## transition state of the gas-phase ligand exchange Mo(CH2CHCH2)Cp(CO)2 + TiCl4 → MoCpCl(CO)2 + Ti(CH2CHCH2)Cl3, S = 0 pathway, step 2 of 2
ωB97X-D3(BJ) results
Mo-C distance (bond that the reaction breaks): 3.43 Å
Mo-C Mayer bond order (bond that the reaction breaks): 0.11
Ti-Cl distance (bond that the reaction breaks): 2.59 Å
Ti-Cl Mayer bond order (bond that the reaction breaks): 0.46
Mo-Cl distance (bond that the reaction forms): 2.45 Å
Mo-Cl Mayer bond order (bond that the reaction forms): 0.64

## reactant complex of the gas-phase ligand exchange Mo(CH2CHCH2)Cp(CO)2 + AlI3 → MoCpI(CO)2 + Al(CH2CHCH2)I2, spin-zero state
ωB97X-D3(BJ) results
Mo-C distance (bond that the reaction breaks): 2.21 Å
Mo-C Mayer bond order (bond that the reaction breaks): 1.96
Al-I distance (bond that the reaction breaks): 2.49 Å
Al-I Mayer bond order (bond that the reaction breaks): 1.09
Mo-I distance (bond that the reaction forms): 4.69 Å
Mo-I Mayer bond order (bond that the reaction forms): 0.00